DFT results

gaseous GaH2Me, name: dihydrido(methyl)gallium by PBE0-D3(BJ)//ωB97X-D3(BJ) (remark: not checked against measurements) => ionization energy (adiabatic) 9.23 eV, EA_ad 0.14 eV, anion VDE 0.77 eV
clean (111) surface of platinum, surface Pt atom (bonded to 9 Pt, and to Ru of the adsorbate; level with the adsorbate-free surface's top heavy atom) beside the adsorbed product of the step Ru(dmbd)(CO)3 → C9H9O3Ru* + H* (Ru(dmbd)(CO)3 dissociates at a C-H bond of one of the diene's methyls; dmbd = 2,3-dimethylbutadiene), θ = 0.94 nm⁻² by RPBE ΔSCF on r2SCAN+rVV10 geometries (remark: its lab check passed, but had no case like this; the program warned about the relaxation's electronic state; the product may have lower forms) => E_B(Pt 4f7/2) (E_F = 0, calibrated to one experimental line) 70.88 eV, Pt 4f7/2 chemical shift referenced to the substrate's own Pt 4f7/2 line -0.18 eV
amorphous In-Ga-Zn oxide (In:Ga:Zn = 1:4:1), O atom (neighbours Ga at 1.81 Å (which has 3 O), Zn at 2.00 Å (5 O), Ga at 2.06 Å (5 O); 3.2 Å from the defect) at an O vacancy holding one H (charge 0; as H on metal; the missing O was bonded to 3 Ga; nearest metals Ga at 1.8 Å, Ga at 2.0 Å, Ga at 2.3 Å, In at 2.9 Å and Zn at 3.1 Å) by r²SCAN (remark: a learned potential made the glass; the structure isn't a minimum in HSE06; this form is never the stable one in HSE06) => spin-up minus spin-down s-electron count in the atomic PAW sphere 0.006 electrons, spin-up minus spin-down p occupancy of the atom's PAW sphere 0.094 electrons
bare molybdenum(110), reaction Mo(cht)(CO)3 → Mo(cht)(CO)2* + CO* (Mo(cht)(CO)3 = tricarbonyl(cycloheptatriene)molybdenum) at a full inhibitor layer of butylphosphonic acid (bound by BuPO3H2 → PC4H10O3* + ½ H2; 5.9 per nm²), 1.54 nm² slab cell, gas phase at 10 Pa by transition-state theory on r2SCAN+rVV10 (remark: not checked against measurements; a structure isn't fully relaxed; a surface atom is drawn up, over an unknown barrier; from a constrained structure, not a true saddle; with estimated vibrations) => Arrhenius activation energy of the reaction from the adsorbed state at 250 °C 6.01 eV, log10 of the prefactor of the reaction from the adsorbed state in s⁻¹ at 250 °C 9.7, log10 of the rate constant from the adsorbed state in s⁻¹ at 250 °C -48.2, base-10 logarithm of the reactive sticking coefficient, 250 °C -62.5